Computed values

formula & space group & system & experiment & theory & remark & result \\
\hline
intermetallic AuCu & Pm3̄m, no. 221 & - & AuCu (phase not stated): formation enthalpy = -4.46 kcal/mol (298.15 K) & OFR2 & doubtful: it includes the strain energy of another functional's geometry & heat of formation -0.04 eV/atom \\
AgZn2GaSe4 & Fmm2 & - & - & DD-RSH-CAM & - & computed band gap E_g 2.10 eV \\
Pt₂S₂SeTe & P2₁/m, no. 11 & bromine at the sulfur position (site 1 of 2), substitution level 1/8 & - & vdW-DF2 & doubtful: it includes the strain energy of another functional's geometry & substitution energy 0.34 eV \\
In₂VO₅ (indium vanadium oxide) & Cmcm, no. 63 & (001) face, film 15.4 angstroms in thickness & - & DFT-r2SCAN & - & surface energy 0.79 J m⁻² \\
In₄Ga₂AlP₇ (indium gallium aluminum phosphide) & Cm, no. 8 & neutral aluminum on the phosphorus site (site 3 of 7), supercell of 42 atoms & - & DFT-r2SCAN & doubtful: the moment doesn't fit the electron count, so bands are partly filled on this k-mesh & total magnetization of the cell 1.005 μB; largest single-site spin moment (m_max) 0.136 μB \\
InAsS4 & I-4 & Zn substituting for In, 1 in 5 & - & DFT-HSE06 & doubtful: it includes the strain energy of another functional's geometry & substitution energy 1.75 eV \\
Ge₃PO₄F₃ & P1, no. 1 & neutral fluorine self-interstitial, supercell of 33 atoms & - & TPSSh & - & computed occupied-unoccupied gap 1.853 eV; total magnetization of the cell 1 μB; largest single-site spin moment (m_max) 0.395 μB \\
Mg₂La₃Pt₂AuIn & Amm2, no. 38 & (010) face, film 13.2 angstroms in thickness & - & DFT-r2SCAN & - & average distance from each atom to its closest neighbor 2.870 Å; film thickness (nucleus to nucleus) 12.09 Å; shortest nearest-neighbor distance 2.753 Å \\